DFT results

Formula  Symmetry  System  Theory  Remark  Result  experiment
tetragonal Ti2NiB2  P4/mbm  Al at the Ni position (AlNi), 1 out of 8  GGA-PBEsol  -  average DOS within approximately ±0.4 eV of the Fermi level 0.586 states/eV per atom  -
triclinic BaSnNb2O8  P-1  neutral Nb vacancy (VNb), 36 atoms per supercell, pure elements as reference  GAM  doubtful: it includes the strain energy of another functional's geometry  ΔEf 11.74 eV  -
tetragonal VW2B2  P4/mbm  neutral H interstitial (H_i), 30 atoms per supercell, pure elements as reference  r²SCAN  -  ΔEf 0.95 eV  -
trigonal BaIrSbO6  P312  (11-20) facet, film 5.3 angstroms in thickness  BLYP  -  EA 4.09 eV  -
CuAl2PSe2  F222  -  PET-OMat-S (machine-learned potential)  -  isotropic shear modulus μ (Hill approximation) 33.39 GPa; E_Hill 86.35 GPa; VRH Poisson's ratio 0.293; longitudinal sound velocity vl (polycrystalline) 5.400 km/s; vt (polycrystal) 2.921 km/s; Debye temperature from elastic constants 348.1 K  -
tetragonal CdO  I4/m  (110) facet, film 12.8 angstroms in thickness  HSE  -  computed band-gap energy 1.82 eV  CdO (Fm-3m): optical gap 2.3 eV (undoped)
Ba3Mg6Cu2AgIn3  Fmm2  -  r²SCAN  doubtful: it includes the strain energy of another functional's geometry  ΔEf -0.22 eV/atom  -
trigonal AlB7P6As2  P3m1  neutral interstitial B (B_i), supercell size: 48 atoms  MS1  -  average DOS within approximately ±0.4 eV of the Fermi level 0.102 states/eV per atom  -
orthorhombic PdAu2Ag5  Pbam  -  HSE  -  K0 109 GPa  -
monoclinic Hf3Si3N8  C2  neutral Si vacancy (VSi) (site 2 of 2), supercell size: 28 atoms  r²SCAN  doubtful: the cell, or its vacuum, may be too small for this result  mean outward NN displacement Δr around the defect 0.731 Å; largest host-atom relaxation distance 1.124 Å  -
LiTlZnSe2  C2/m  -  r²SCAN  -  mh* (harmonic average over directions) 0.740 m_e  -
orthorhombic In3AlAs2Sb2  Amm2  neutral Sb vacancy (VSb), supercell size: 32 atoms  HSE  -  computed maximum bandgap in the neighbourhood of the Fermi energy 0.225 eV; computed E_gap (HOMO-LUMO) 0.000 eV  -
tetragonal YPd5Al2  I4/mmm  (100) facet, film 6.1 angstroms in thickness  BEEF-vdW  -  E_vac − EF 4.33 eV  -
Ca2YLu3O8  Cm  -  GGA-PBEsol  -  electron effective mass m* 0.75 m_e  -
triclinic Co3IrSb4P4  P1  -  LDA  doubtful: it includes the strain energy of another functional's geometry  mixing energy relative to IrSbP and CoSbP in the P21/c structure 16.53 meV atom⁻¹  -
rhombohedral Ba4ZrTa2RuO12  R-3m  -  GGA-PBEsol  -  ΔEf -2.88 eV/atom  -